| formula | symmetry | measured | functional | B0 [GPa] |
|---|---|---|---|---|
| Fe2 Hf4 In5 | Pbam | - | r2SCAN | 100 |
| BaPd2Al5 | P4mm | - | r2SCAN | 79 |
| SrIn2N2 | R-3m | - | r2SCAN | 98 |
| GdCr3(BO3)4 | R32 | - | r²SCAN+U | 192 |
| Sc3SnB | Pm-3m | - | PBEsol | 89 |
| Al3 N1 Zr3 | Fd-3m | - | r2SCAN | 144 |
| Ba1 Te2 Tl2 | P-3m1 | - | r²SCAN+rVV10 | 21 |
| As1 Cu1 Si1 Ti1 | P4/nmm | - | r2SCAN | 131 |
| Cu1 Ge1 Si2 Sr2 | Pmm2 | - | r²SCAN+rVV10 | 65 |
| C1 Ca2 F2 N2 | P-3m1 | - | r²SCAN+rVV10 | 84 |
| ZnHPO4·H2O | P-1 | - | r²SCAN+rVV10 | 29 |
| Co1 Ru2 S4 | R3m | - | r2SCAN | 112 |
| Gd1 K1 Mo2 O8 | P-1 | - | r²SCAN+U | 51 |
| Mg1 Se5 Zn4 | P3m1 | - | r²SCAN+rVV10 | 63 |
| ZrNiIr | Imma | - | r2SCAN | 224 |
| Nb3 P2 | Pnma | - | r²SCAN+rVV10 | 208 |
| Cu1 Mg2 Zr1 | P4/nmm | - | r2SCAN | 60 |
| Ba3 Zn4 | Immm | - | r2SCAN | 18 |
| Cd1 Hg2 Te3 | Imm2 | - | r²SCAN+rVV10 | 43 |
| K1 Na1 O4 S1 | P3m1 | - | r²SCAN+rVV10 | 44 |
| P2 Sr1 | P21/c | - | r²SCAN+rVV10 | 45 |
| rock-salt MgO | - | bulk modulus 162.8 GPa (298 K, isothermal) | r²SCAN+rVV10 | 170 |
| Bi2 Hf4 Ni1 | I4/mcm | - | r2SCAN | 89 |
| skutterudite CoSb3 | - | bulk modulus 84 GPa (skutterudite) | r²SCAN+rVV10 | 96 |
| Ag2 Hg1 Se2 | C2/m | - | r²SCAN+rVV10 | 30 |
| Ba2 Ga1 Ge1 N1 | P21/m | - | r²SCAN+rVV10 | 46 |
| Rh1 Sb5 Zr10 | I422 | - | r2SCAN | 123 |
| Sn2 W1 | Fddd | - | r2SCAN | 137 |
| CuPt-ordered InGaP2 | R3m | - | r2SCAN | 75 |
| C2 Y3 | P-3m1 | - | r²SCAN+rVV10 | 58 |
| Ca2 Ge2 O10 Ti1 Zr1 | P-1 | - | r2SCAN | 118 |
| B4 Cr1 Hf1 | Cmmm | - | PBEsol | 273 |